Simulation summary

C₆H₆N₂OSe₂ [P2₁, No. 4]; HSE06+D3(BJ) (remark: doubtful); hole effective mass (harmonic mean over directions): 2.336 m₀
Si₂CO₆ [C222, No. 21]; PBEsol (remark: doubtful); hole effective mass (harmonic mean over directions): 2.431 m₀
Pb₄SnSTe₄ [I4mm, No. 107]; r2SCAN+rVV10 (remark: doubtful: the gap is so narrow that the bands may be inverted); hole effective mass (harmonic mean over directions): 0.144 m₀
HfPtS₃Te [P3m1, No. 156], +4.5% strain along the [0001] axis, no transverse cell relaxation; TPSS (remark: doubtful); hole effective mass (harmonic mean over directions): 2.632 m₀
zinc-blende BeS, (001) biaxial strain, ε∥ = +2%, ε⊥ = 0; r2SCAN; hole effective mass (harmonic mean over directions): 0.515 m₀; E_strained − E_unstrained: 7.657 meV atom⁻¹; avg. in-plane stress (+ = tension): 4.214 GPa
B8 BaO, -1% isotropic strain within the (101̄0) plane; r2SCAN+D4 (remark: doubtful); hole effective mass (harmonic mean over directions): 0.981 m₀
TiSb₂O₆F₂ [P3̄m1, No. 164]; rev-vdW-DF2; hole effective mass (harmonic mean over directions): 2.708 m₀
r-BN, under 3 GPa pressure; HSE06 (remark: doubtful); hole effective mass (harmonic mean over directions): 0.858 m₀
ScHSSe [Cmc2₁, No. 36]; rev-vdW-DF2; hole effective mass (harmonic mean over directions): 0.481 m₀
Rb₂PdH₆ [Fm3̄m, No. 225], -0.5% isotropic strain within the (001) plane; mBJ (remark: doubtful); hole effective mass (harmonic mean over directions): 4.342 m₀
ZrO2 [Pca21], -1.5% biaxial strain in the (010) plane; revTPSS; hole effective mass (harmonic mean over directions): 1.840 m₀
CaPtO₃ [Cmcm, No. 63]; TASK (remark: doubtful); hole effective mass (harmonic mean over directions): 2.156 m₀
CsInTe2 [Ama2]; TPSS; hole effective mass (harmonic mean over directions): 0.630 m₀
PbH3BCl5NSi [P21/m]; LDA; hole effective mass (harmonic mean over directions): 3.280 m₀
C₁₀H₈N₂ [P2₁/c, No. 14], under 1.5 GPa pressure; HSE06+D3 (remark: doubtful); hole effective mass (harmonic mean over directions): 3.058 m₀
SrSnSe₂ [Pmc2₁, No. 26]; GLLB-SC; hole effective mass (harmonic mean over directions): 0.152 m₀